Formula  Symmetry  Case  Method  Remark  Result
Bi1 Pd14 Zr1  P4/mmm  neutral Bi antisite on the Pd site (site 2 of 5), periodic cell with 32 atoms  hybrid DFT (HSE06)  -  average DOS within approximately ±0.4 eV of the Fermi level 0.430 states/eV per atom
ordered PtS1.5Se0.5  -  Te atom occupying a S lattice site (site 1 of 3) in a sheet, dopant: Te, 16.7%  DFT (r2SCAN)  doubtful  E_vac − E_CBM 4.23 eV
MnP-type PdSi  Pnma  Ni atom occupying a Pd lattice site, 1 in every 16 substituted  DFT (r2SCAN)  -  cell length a 5.574 angstrom; unit-cell parameter b 3.425 angstrom; cell parameter along the c axis 6.117 angstrom; mean distance between the dopant and its 10 nearest neighbours 2.600 angstrom; relative change in mean atomic volume -1.104 %
AgCuAl2Te4  I-42m  -  DFT (PBEsol)  -  B0 54 GPa
Ag8 Cu1  P-1  -  DFT (PBEsol)  -  average DOS within approximately ±0.2 eV of the Fermi level 0.253 states/eV per atom
Pd1 Pt1 Si2  P2_1/m  (010) slab, 5.3 Å thin film  DFT (PBEsol)  -  average DOS within approximately ±0.2 eV of the Fermi level 0.408 states/eV per atom
Cr1 Ir1  P4/mmm  (101) slab, 4.3 Å thin film  HISS  -  workfunction 5.08 eV
AlB2-type MgB2  P6/mmm  S atom occupying a B lattice site, 1 in every 48 substituted  DFT (r2SCAN)  -  average DOS within approximately ±0.4 eV of the Fermi level 0.198 states/eV per atom
Ga1 Mn1  R-3m  Hg atom occupying a Ga lattice site (site 2 of 3), 1 in every 13 substituted  hybrid DFT (HSE06)  -  average DOS within approximately ±0.4 eV of the Fermi level 0.390 states/eV per atom; spin polarization P close to the Fermi level -47.59 %; total magnetic moment per cell 46.32 Bohr magnetons; largest atomic spin magnetic moment 3.850 Bohr magnetons
Cs2 P3  Fmmm  -  PBEsol+D3(BJ)  -  E_form -0.58 eV atom⁻¹
Al2 As4 In3 Sb1  Imm2  (010) slab, 8.5 Å thin film  DFT (PBEsol)  -  E_vac − E_CBM 4.08 eV
C1 N4 V2 W3  P3m1  neutral vacant N site (site 4 of 4), periodic cell with 40 atoms  hybrid DFT (HSE06)  -  average DOS within approximately ±0.4 eV of the Fermi level 0.200 states/eV per atom